Calculated properties

the reaction Ti(N(CH3)2)(Cp)* → Ti(Cp)* + N(CH3)2* on Si-terminated TiSi(210) (axes b < c < a) by rev-vdW-DF2 (remark: this method missed its lab check) → activation barrier from the adsorbed reactant 1.13 eV
breakdown of Al(CH3)I already adsorbed on Al/Sc-terminated Al3Sc(111) into AlI* and CH3* by r²SCAN+rVV10//rev-vdW-DF2 (remark: the same calculation in rev-vdW-DF2 missed its lab check) → activation barrier from the adsorbed reactant 1.18 eV
the reaction Ta(NH)I* → TaI* + NH* on N-terminated ε-TaN(10-11) by r²SCAN+rVV10//rev-vdW-DF2 (remark: the same calculation in rev-vdW-DF2 missed its lab check; the saddle has no imaginary mode on a rigid slab) → activation barrier from the adsorbed reactant 0.91 eV
N(CH3)2* → CH3NCH2* + H* step on the Si-terminated RhSi(011) slab (MnP prototype, axes b < a < c) by optB88-vdW//rev-vdW-DF2 (remark: the same calculation in rev-vdW-DF2 missed its lab check) → activation barrier from the adsorbed reactant 0.84 eV